Calculated properties

[AM05] AuCaSrAsO₆ in Cm, monoclinic (remark: doubtful: it includes the strain energy of another functional's geometry): energy of mixing from Sr2AuAsO6 and Ca2AuAsO6 in the C2/m structure = 8.459 meV/atom